Simulation summary

formula & symmetry & case & functional & remark & result & observed \\
\hline
in-layer B interstitial defect in free-standing ML 2H-MoSe₂ & - & - & r²SCAN+rVV10 + SOC & such values missed their lab check & ε(+/0) − E_v 0.44 eV; E_c − ε(+/0) 1.02 eV; defect level ε(+1/0) with respect to the vacuum level -5.04 eV; ε(0/-) − E_v 1.06 eV; E_c − ε(0/-) 0.41 eV; defect level ε(0/-1) with respect to the vacuum level -4.42 eV & - \\
MgO & No. 225 & point defect Agᵢ & G0W0 from r²SCAN + r²SCAN relaxation energies & a lower state may be missing; less sure for a partly filled d or f shell; the host's gap may be too narrow; not converged with the cell's size; not checked against measurements & ε(+/0) − E_v 6.55 eV; ε(0/-) − E_v 7.30 eV & - \\
1T-HfS₂ & No. 164 & point defect Siᵢ & r²SCAN+rVV10 with HSE06 band edges & a lower state may be missing; the guest may have taken a host atom's site; not converged with the cell's size; a charge may not be stable & ε(4+/2+) − E_v 0.73 eV; E_c − ε(4+/2+) 1.12 eV & - \\
m-ZrO₂ & - & point defect Ru(Zr), total spin moment of 2 μB in the +2 charge state and 3 μB in the +1 charge state & DD-r²SCAN & the spin is unsure; the host itself traps this carrier about as well & ε(2+/+) − E_v 0.68 eV; E_c − ε(2+/+) 5.33 eV & - \\
interstitially incorporated Rh in amorphous Si₃N₄ & - & averaged over the lowest-energy site in each cell & r2SCAN & not checked against measurements; a learned potential made the glass; the guest binds to a flaw of the glass in some cells & ε(2+/+) − E_v 0.11 eV; ε(+/0) − E_v 1.28 eV; ε(0/-) − E_v 1.52 eV & - \\
wurtzite GaN & P63mc & interstitial Ru, net spin 1 μB at charge +1 and 0 μB at charge 0, in a metastable form at charge 0 & r2SCAN & one charge is never the lowest (negative U); one charge would lose its carrier to a band; this method missed its lab check & ε(+/0) − E_v 2.54 eV; E_c − ε(+/0) -0.18 eV & - \\
h-BN & - & point defect Cl(N) & DD-RSH-CAM & - & ε(0/2-) − E_v 5.80 eV; E_c − ε(0/2-) 0.93 eV & - \\
(P_S–V_S) pair, both in one S plane, in free-standing trigonal-prismatic (2H) monolayer MoS₂ & - & - & rev-vdW-DF2 & such values missed their lab check & ε(-/2-) − E_v 2.49 eV; E_c − ε(-/2-) -0.77 eV; defect level ε(-1/-2) with respect to the vacuum level -3.67 eV & - \\
2H-WSe₂ & - & point defect Sb(W) & r²SCAN+rVV10 with HSE06 band edges & a charge may not be stable; this method missed its lab check & ε(-/2-) − E_v 1.38 eV; E_c − ε(-/2-) 0.12 eV & - \\
zinc-blende AlP & F-43m & Zr on Al's site & r²SCAN with HSE06 band edges + a polaron self-interaction correction & less sure for a partly filled d or f shell; this method missed its lab check & ε(+/0) − E_v 1.70 eV; E_c − ε(+/0) 0.58 eV & - \\
monoclinic HfO₂ & No. 14 & point defect Br(O), 3-fold Hf-coordinated O site, mean distance 2.08 Å, total magnetic moment 0 μB for q = +1 and 1 μB for q = 0 & r2SCAN & this method missed its lab check & ε(+/0) − E_v 4.39 eV; E_c − ε(+/0) 0.19 eV & - \\
diamond cubic Si & Fd-3m & N on Si's site next to interstitial O, in its lowest form at each charge & DD-r²SCAN & - & ε(0/-) − E_v 0.94 eV; dε(0/-1)/dP, referenced to the VBM -17 meV/GPa; ∂(E_CBM − ε(0/-1))/∂P 0 meV/GPa & - \\
α-Al₂O₃ & No. 167 & point defect Li(Al) & HSE06 & the host's gap may be too narrow & ε(+/0) − E_v 0.63 eV; E_c − ε(+/0) 7.48 eV; ε(0/-) − E_v 1.06 eV; E_c − ε(0/-) 7.05 eV; ε(-/2-) − E_v 1.45 eV; E_c − ε(-/2-) 6.66 eV & - \\
Zn on Ga's site in free-standing monolayer GaSe & - & - & r²SCAN+rVV10 + SOC & such values missed their lab check & ε(+/0) − E_v 0.02 eV; E_c − ε(+/0) 2.55 eV; defect level ε(+1/0) with respect to the vacuum level -6.04 eV; ε(0/-) − E_v 0.83 eV; E_c − ε(0/-) 1.74 eV; defect level ε(0/-1) with respect to the vacuum level -5.23 eV & - \\
HfZrO4 & P-1 & P on O's site, an ordered alloy, on the 2i site with 1 Hf + 2 Zr + 1 O neighbours at a mean 2.20 Å & HSE06 & an unsure finite-size correction; the host's gap may be too narrow; not checked against measurements & ε(5+/3+) − E_v 2.57 eV; E_c − ε(5+/3+) 2.88 eV & - \\
rutile MgF₂ & No. 136 & point defect P(F) & DD-RSH-CAM & the host's gap may be too wide & ε(-/2-) − E_v 11.52 eV; E_c − ε(-/2-) 2.68 eV & - \\
isolated In atom dissolved in borosilicate glass (B/Si = 4/15) & - & averaged over the lowest-energy site in each cell & r2SCAN & not checked against measurements; the glass is a bond-switching model; inside a band & ε(3+/+) − E_v -0.29 eV & - \\
an extra Ru atom in borosilicate glass with four B to 15 Si & - & mean over cells' lowest sites & r2SCAN & not checked against measurements; the glass is a bond-switching model; inside a band & ε(3+/2+) − E_v -1.00 eV & - \\
rutile SnO2 & P42/mnm & interstitial Fe & DD-RSH-CAM & a lower state may be missing; less sure for a partly filled d or f shell; the host's gap may be too wide; this method missed its lab check & ε(3+/2+) − E_v 2.84 eV; E_c − ε(3+/2+) 1.30 eV & - \\
diamond (C) & - & (Al(C) + B(C)) complex, charge-state-specific ground-state geometry & r2SCAN & one charge would lose its carrier to a band & ε(+/0) − E_v -0.26 eV; dε(+1/0)/dP, referenced to the VBM 1 meV/GPa; ∂(E_CBM − ε(+1/0))/∂P 4 meV/GPa & - \\
single N-for-Zr substitution in a free-standing monolayer of beta-ZrNCl & - & - & HSE06 & such values missed their lab check & ε(-/2-) − E_v 3.03 eV; E_c − ε(-/2-) -0.14 eV; defect level ε(-1/-2) with respect to the vacuum level -4.40 eV; ε(+/-) − E_v 1.62 eV; E_c − ε(+/-) 1.27 eV; defect level ε(+1/-1) with respect to the vacuum level -5.81 eV & - \\
zincblende ZnSe & No. 216 & point defect Cl(Se) & HSE06 + a hydrogenic model with r²SCAN's band mass & the host's gap may be too narrow; this method missed its lab check & ε(+/0) − E_v 2.40 eV; E_c − ε(+/0) 0.02 eV & ZnSe (F-43m): defect level below the conduction band = 28 meV (for Cl, donor, approximate value), defect level below the conduction band = 26.9 meV (for Cl, donor) \\
Ni substitutional at the Mo site of freestanding single-layer 2H-MoTe₂ & - & - & r²SCAN+rVV10 & such values missed their lab check & ε(0/-) − E_v 0.77 eV; E_c − ε(0/-) 0.41 eV; defect level ε(0/-1) with respect to the vacuum level -4.31 eV; ε(-/2-) − E_v 1.48 eV; E_c − ε(-/2-) -0.31 eV; defect level ε(-1/-2) with respect to the vacuum level -3.59 eV & - \\
α-Si3N4 & P31c & Fe on Si's site, on the 6c site with 4 N neighbours at a mean 1.74 Å & DD-RSH-CAM & less sure for a partly filled d or f shell; this method missed its lab check & ε(0/-) − E_v 1.35 eV; E_c − ε(0/-) 5.90 eV; ε(-/2-) − E_v 4.96 eV; E_c − ε(-/2-) 2.29 eV & - \\
Br substitutional at the Se site of freestanding single-layer InSe & - & - & HSE06 & depends on the cell's size; such values missed their lab check & ε(0/-) − E_v 1.98 eV; E_c − ε(0/-) 0.29 eV; defect level ε(0/-1) with respect to the vacuum level -4.45 eV & - \\
H_ads on free-standing monolayer puckered SnSe & - & - & dielectric-dependent range-separated hybrid r²SCAN & such values missed their lab check & ε(+/-) − E_v 1.08 eV; E_c − ε(+/-) 1.11 eV; defect level ε(+1/-1) with respect to the vacuum level -4.00 eV & - \\
c-In₂O₃ & - & point defect Ptᵢ & G0W0 from r²SCAN + r²SCAN relaxation energies & a lower state may be missing; spin-orbit coupling matters here, and is left out; less sure for a partly filled d or f shell; an unsure finite-size correction; a charge may not be stable; the host's gap may be too narrow; not converged with the cell's size; not checked against measurements & ε(3+/2+) − E_v 1.23 eV & - \\
an adatom of F on free-standing monolayer SnS (puckered) & - & - & r²SCAN+rVV10 & one charge is never the lowest in HSE06 (negative U); such values missed their lab check & ε(+/0) − E_v 0.78 eV; E_c − ε(+/0) 1.09 eV; defect level ε(+1/0) with respect to the vacuum level -4.17 eV; ε(0/-) − E_v 0.55 eV; E_c − ε(0/-) 1.32 eV; defect level ε(0/-1) with respect to the vacuum level -4.40 eV & - \\
ferroelectric LiTaO₃ & - & point defect Sb(Ta) & r²SCAN with HSE06 band edges + a polaron self-interaction correction & the host's gap is unsure & ε(+/0) − E_v 0.95 eV; E_c − ε(+/0) 4.49 eV & - \\
CaF2 & Fm-3m & P on Ca's site & HSE06 & the host's gap may be too narrow & ε(3+/+) − E_v 4.31 eV; E_c − ε(3+/+) 5.14 eV; ε(+/0) − E_v 5.77 eV; E_c − ε(+/0) 3.67 eV; ε(0/-) − E_v 6.35 eV; E_c − ε(0/-) 3.09 eV & - \\
4H-SiC & No. 186 & (Cl(C) + V(C)) complex, charge-state-specific ground-state geometry & r2SCAN & its two charges lie on unlike sites or axes; not checked against measurements & ε(3+/2+) − E_v 0.65 eV; dε(+3/+2)/dP, referenced to the VBM -8 meV/GPa; ∂(E_CBM − ε(+3/+2))/∂P 10 meV/GPa & - \\
beta-Ga2O3 & C2/m & C on O's site next to interstitial H, in its lowest form at each charge & DD-r²SCAN & its two charges lie on unlike sites or axes; not checked against measurements & ε(+/-) − E_v 3.25 eV; dε(+1/-1)/dP, referenced to the VBM 0 meV/GPa; ∂(E_CBM − ε(+1/-1))/∂P 45 meV/GPa & - \\